DFT results

DFT-r2SCAN predicts that tetragonal Al8NP7 in P-4m2, #115 (P = 3 GPa) has a lowest optical phonon at the zone centre (negative if imaginary) of 130.3 cm⁻¹, a mean lattice thermal conductivity at 300 K of 56.60 W/(m K), a lattice thermal conductivity across the c axis at 300 K of 57.05 W/(m K), a lattice thermal conductivity along the c axis at 300 K of 55.70 W/(m K) and a mean lattice thermal conductivity at 300 K with a single isotope of each element of 56.60 W/(m K).

DFT-PBEsol predicts that tetragonal ordered In0.6Al0.4P in I-4m2, #119 (-1% biaxial strain parallel to (001)) has an energy relative to the unstrained cell of 1.506 meV/atom and a mean in-plane stress, positive in tension of -1.047 GPa.

DFT-r2SCAN gives Ga2AlN2P in P3m1 (-1% biaxial strain in the (11-20) plane) a strain normal to the (11-20) plane of 0.634 %.

DFT-PBEsol gives rhombohedral ordered In0.625Al0.375As in R3m, #160 (remark: without LO-TO splitting) a top optical phonon of 364 cm-1.

r²SCAN+SOC gives HfGe3O8 in C2/m a theoretical band gap of 2.77 eV.

rVV10 predicts that tetragonal Ti2Pt3Ga in P4/mmm, #123 has a volume of 16.3 Å³/atom.

DFT-HSE06 gives rhombohedral CdIn4P4Se in R3m, #160 a lowest optical phonon at the zone centre (negative if imaginary) of 34.35 cm⁻¹.

DFT-r2SCAN gives trigonal lanthanum yttrium oxide in P3m1, #156 (superlattice period 1 + 1) a volume of 15.0 Å³/atom.

optB88-vdW predicts that trigonal CrHfWN3 in P3m1, #156 has a density of states within about 0.2 eV of the Fermi level of 0.482 states/eV per atom.

HSE03 gives rhombohedral ordered Ge1.5Si1.5C in R3m, #160 a volume of 15.9 Å³/atom.

DFT-HSE06 gives rhombohedral Na2PbSnCl6 in R3, #146 (-2% uniaxial deformation along [0001]) a theoretical band gap of 4.31 eV.

DFT-HSE06 gives NbV4W in F-43m an energy of formation of -0.14 eV/atom.